Simulation summary

crystal & space group & case & functional & remark & result \\
\hline
CH$_{3}$C(CH$_{2}$)N(a) → CH$_{2}$C(CH$_{2}$)N(a) + H(a) on NiSi(111)-Ni/Si & - & - & optB88-vdW//rev-vdW-DF2 & not checked against measurements; the surface itself rearranges & Δ$_{r}$E for separately adsorbed species -0.32 eV \\
gas-phase dissociation InCl2(SMe)⁻ → InCl2⁻ + SMe & - & - & ωB97M-V//ωB97X-D3(BJ) & not checked against measurements & dissociation energy D_0 1.47 eV \\
gaseous LaBr & - & - & ωB97M-V//PBE0-D3(BJ) & spin-contaminated; a ground state's spin is unsure & ground-state spin multiplicity, M = 2S + 1 1 \\
bare Mo(110) & - & N atom (in C8H24N4Ta; bonded to 2 C and Ta; one of 2 alike) of reacted Ta(NMe2)5 (split into C8H24N4Ta (on Mo) and C2H6N (on Mo)), coverage 0.89 per nm² & r2SCAN ΔSCF on r2SCAN+rVV10 geometries & not checked against measurements; other products may be lower; the hole is probably overscreened in this small cell; a charge-transfer final state, so the main line may lie higher & N 1s core-level shift with respect to the mean of the nonequivalent N sites bound to 2 C and Ta in gaseous PDMAT after adding the adsorbate-free surface's work function -0.18 eV; final-state (screening) part of the N 1s shift (relative to N bonded to 2 C and Ta in gaseous Ta(NMe2)5, the mean over its unlike such atoms, after adding the adsorbate-free surface's work function) -1.71 eV \\
bare Cu(111) & - & reaction RuCp2 → C10H9Ru* + H* (by C-H scission; RuCp2 = bis(cyclopentadienyl)ruthenium) at a full inhibitor layer of butylphosphonic acid (bound by BuPO3H2 → PC4H10O3* + ½ H2; 5.4 per nm²), 1.48 nm² cell, gas at 10 Pa & transition-state theory on optB88-vdW//r2SCAN+rVV10 & not checked against measurements; a surface atom is drawn up, over an unknown barrier; an inhibitor lifts off the surface, over an unknown barrier; from a constrained structure, not a true saddle; includes a rearrangement of the surface; the final products' energy is unknown; the inhibitors move aside, over an unknown barrier; with estimated vibrations & lg(r$_{net}$ / s⁻¹) per site, competing pathways excluded, T = 150 °C -35.9; lg(r$_{net}$ / s⁻¹) per site, competing pathways excluded, T = 250 °C -29.0; lg(r$_{net}$ / s⁻¹) per site, competing pathways excluded, T = 350 °C -24.2 \\
Ir & Fm$\bar{3}$m & under (111)[$\bar{1}$$\bar{1}$2] shear, all other stress components relaxed & r²SCAN & not checked against measurements; in r2SCAN an instability sets in before the peak & γ$_{eng}$ at τ$_{peak}$ 19.1 % \\
alpha-quartz SiO$_{2}$ & P3$_{2}$21 & $\mathrm{Cr_{i}}$ migration, path: the lowest for long-range travel along one line, charge 0 & GGA-PBEsol & a rival form or path lies close; the supercell may bias an open shell's anisotropy; not checked against measurements & lowest principal value of the elastic dipole difference, saddle point minus orientation-averaged ground state (positive = expansive) -8.9 eV; second-largest eigenvalue of the migration dipole tensor P$_{sad}$ − ⟨P$_{gs}$⟩, ground state averaged over its orientations, positive sign for dilation -1.0 eV; ΔP$_{max}$, largest principal elastic dipole of the transition state after subtracting the orientation-averaged ground-state dipole (positive for dilatation of the crystal) 0.9 eV \\
zincblende GaSb & F$\bar{4}$3m & B at the Sb position, charge state -2, free-carrier scattering neglected, defect concentration 1 × 10²⁰ cm⁻³ & HSE06 (partly with r2SCAN force constants) + T-matrix and Boltzmann transport & the same calculation in r2SCAN missed its lab check on dopants that give free carriers; the defect's scattering is probably a little low & κ$_{lat}$ at 300 K with boundary scattering (L = 20 nm) 3.66 W/m-K; κ$_{lat}$ at 300 K with boundary scattering (L = 100 nm) 7.59 W/m-K; κ$_{lat}$ at 300 K with boundary scattering (L = 1000 nm) 15.8 W/m-K \\
bare Ru(0001) & - & Ru atom (bonded to 8 C, and to 3 Ru of the surface) of intact adsorbed (benzene)(1,3-cyclohexadiene)ruthenium, coverage 0.99 per nm² & r2SCAN+rVV10 & partly dissociated, with a bond stretched by over 18%; at best metastable, as a reacted form is lower & Ru-C bond length (min) 2.15 angstrom; longest Ru–C bond length 2.53 angstrom; shortest bond length Ru-Ru (to the surface) 2.64 Å; longest bond length Ru-Ru (to the surface) 2.88 Å; z coordinate relative to the highest non-hydrogen atom of the slab without adsorbate 2.2 angstrom \\
TiO$_{2}$ (brookite, 16 f.u.) with Ga-for-Ti substitution (×2) and O vacancy (×1) & - & minimum-energy configuration among those examined, at zero applied stress & LDA & the same calculation in r2SCAN+rVV10 missed its lab check; these methods wrongly put other TiO2 phases below rutile; the brookite cell's phonons weren't tested & relative energy (rutile = 0) -19.8 meV per formula unit \\
In-Ga-Zn oxide (amorphous, 2:1:1 metal atomic ratio) & - & In atom (bonded to 6 O; 2.71 Å from the defect) at interstitial H (charge -1; as a hydroxyl; nearest metals Ga at 2.4 Å, In at 2.7 Å, In at 2.9 Å, Zn at 2.9 Å and In at 3.1 Å) & r²SCAN & such values missed their lab check, which had only other elements; a learned potential made the glass; the structure isn't a minimum in HSE06; it may ionize in a larger cell; metals trap two of the electrons, and in HSE06 such forms are almost never as stable as charge +1; includes a lasting rearrangement of the glass & ¹¹⁵In NMR quadrupolar coupling parameter C_Q -93 MHz; electric field gradient asymmetry parameter 0.66 \\
CoAl & Pm$\bar{3}$m & substrate-free layer, 1.84 nm thick, parallel to the (100) plane, 13-layer slab, Al-terminated on both sides & GGA-PBEsol & - & relaxed interlayer distance between layers 1 and 2 from the top 1.313 angstrom; relaxed interlayer distance between layers 2 and 3 from the top 1.482 angstrom; relaxed interlayer distance between layers 3 and 4 from the top 1.429 angstrom \\
a free-standing (111) film of 5 cation layers cut from polar orthorhombic (Pca21) HfO2 & - & polar axis c, with 4 HF taken up on each face per 45 Å² cell & r2SCAN+rVV10 & not checked against measurements; some molecules are loosely bound and turn easily; sensitive to the arrangement of H; the k-mesh can miss a band edge & EA (bulk band edge, positive polar face) 1.44 eV; bulk-referenced electron affinity (negative polarization face) 4.07 eV \\
GaAs:Cd (F-43m, N_Cd = 3.4×10²⁰ cm⁻³, 1.56% of Ga sites) & - & periodic charge-neutral doping, pristine r2SCAN lattice constants, SOC not included & TASK on r2SCAN geometries & not checked against measurements & number of free holes per dopant atom 1 \\
beta-Si$_{3}$N$_{4}$ & - & vacancy-Ge pair ($\mathrm{v_{N}}$–$\mathrm{Ge_{Si}}$), charge +1, on the N site with 3 Si at 1.73 to 1.74 Å, atom: Si with 3 N at 1.72 to 1.75 Å, 1.7 Å from the defect & r²SCAN & the vacancy's electrons may be shared out unevenly & ground-state partial charge on silicon from Bader analysis 2.51 e; change in Si Bader charge relative to the perfect crystal -0.60 e \\
diamond cubic Si & Fd$\bar{3}$m & Zn-Sb pair ($\mathrm{Zn_{Si}}$–$\mathrm{Sb_{Si}}$), charge 0, spin 1/2, about Cs symmetry, nucleus: Si with 4 Si at 2.36 to 2.37 Å, 3.81 Å from the atom with the most spin, mean of 2 alike & PBEsol on HSE06 geometries & probably depends on the cell's size; the isotropic part lacks core polarization & isotropic part of the ²⁹Si hyperfine tensor -8.02 MHz; ²⁹Si anisotropic hyperfine parameter b (with A∥ = a + 2b) -3.40 MHz \\